Calculated properties

Hf3Cu (P4/mmm), keeping the Hf3Pd lattice; DFT-r2SCAN; ⟨dNN⟩: 2.909 Å; ⟨d⟩ from the Cu site to its 12 NNs: 2.969 Å
zircon-type LuVO4 (I41/amd), +0.8% biaxial strain in the (001) plane; DFT-HSE06; strain component in the direction normal to (001): -0.433 %
InAl4N4Sb (R3m); DFT-HSE06; electronic DOS in a window of about ±0.2 eV centered on the Fermi energy: 0.083 states/eV per atom
Ba2CdC3N6 (C2/m); BEEF-vdW (remark: doubtful: the cell and its end members may not have kept one structure); energy relative to the composition-weighted average of CdCN2 and BaCN2 in their R-3m forms: 20.69 meV per atom
Cs2ZnCl2Br2 (I4/mmm), keeping the Cs2CdCl2Br2 lattice; r²SCAN0+SOC; calculated smallest direct gap: 5.284 eV
SrHfF6 (Fm-3m), initial space group: Fm-3m; DFT-r2SCAN; E_form: -4.13 eV/atom
VMnIrNi (Pmmm), -2% uniaxial strain along [100]; WC (remark: doubtful); electronic DOS in a window of about ±0.2 eV centered on the Fermi energy: 0.904 states/eV per atom; avg. Fermi velocity vF: 3.046 10⁵ m/s; spin polarization near EF: 0.17 %; largest local magnetic moment (spin contribution): 2.368 Bohr magnetons
CsTiO6Cl (P312), biaxial ε∥ = -1.2%, (0001) plane; DFT-r2SCAN; E_strained − E_unstrained: 3.529 meV per atom; mean in-plane stress (negative in compression): -3.100 GPa
ordered Mg0.75Hg0.25S (P-43m); GLLB-SC; electron band mass: 0.25 mₑ
Ti2Ni3 (C2/m); SevenNet-l3i5 (machine-learned potential); compression modulus: 206 GPa
NiInGe (F-43m); PET-OMat-S (machine-learned potential); E_form: -0.12 eV/atom
Na2AsPS4 (P1); DFT (LDA) (remark: doubtful); εs: 9.5